Calculations on Mg₃IrO₆ [R3̄] with r²SCAN yield an atomic volume of 10.8 Å³ per atom.
With r²SCAN, we obtain for a (101̄2)-oriented Li₂Sc₃Pt₃ surface [P6₃/mcm] a work function Φ of 3.49 eV.
With the study of a defect (r2SCAN+rVV10, against HSE06's band edges, with one trapped carrier's self-interaction removed), we obtain for Mg on Sc's site in Ba3ScBi3 [Cmce] a mid-gap defect formation energy in the most favourable chemical-potential limit of 0.20 eV.
Calculations on Ag₂MgGeTe₄ [I4̄2m] with r²SCAN yield a calculated band-gap energy of 0.34 eV.
Calculations on a (101)-oriented In₂Se₂S surface [I4₁md] with r2SCAN+rVV10 yield a surface energy per unit area of 0.50 J/m^2.
With the study of doping limits (r2SCAN, against HSE06's band edges), we obtain for CdGa₂SnP₄ [I4̄2m] an E_C − E_F at the n-type doping limit of 0.41 eV and a p-type Fermi level limit above E_v of 0.46 eV.
With an estimate of Ce³⁺'s light (r2SCAN+U ΔSCF and a learned potential's force constants), we obtain for tetragonal barium peroxide [I4/mmm] an estimated ΔE_Stokes(Ce³⁺) of 0.26 eV and an estimated spectral width of each of the two luminescence bands of trivalent cerium at 300 K of 211 meV.
With r²SCAN, we obtain for Gd2RuCd [Fm-3m] an atomic volume of 23.0 Å³ per atom.
Calculations on interstitial O in FeCo2B [Pnma] with r²SCAN yield a single-atom oxygen binding energy in the host of -0.15 eV, a partial atomic volume of a single added O atom of 9.4 Å³ and a net spin moment change of the simulation cell after inserting one oxygen atom of 0.56 μB.
Calculations on CaRu₆P₄ [P6̄m2] with r²SCAN yield a mass density of 8.36 g/cm^3, an E_compound − E_competing phases of 22 meV/atom, an energy of cohesion of 5.57 eV atom⁻¹ and a DOS at the Fermi level of 0.40 per eV per atom.
Calculations on GaIrO₄ [I4₁md] with r²SCAN yield a largest atomic magnetic moment of 0.52 μB, a magnetization of 0.00 T, an absolute value of the spin polarization at E_F of 0.00 % and a ferromagnetic stabilization energy relative to the lowest competing magnetic order of -19 meV per magnetic atom.
With r²SCAN, we obtain for CaGe2O5 [P-1] a crystal elongation from the Wulff construction of 1.152, a Wulff shape flatness of 1.74, a fraction of the Wulff shape covered by the predominant {hkl} family of 34 %, a weighted surface energy γ̄ (Wulff shape) of 1.06 J/m^2, an energy of formation of a 5 nm nanocrystal of -2.179 eV atom⁻¹ and a Wadell sphericity of the Wulff polyhedron of 0.86.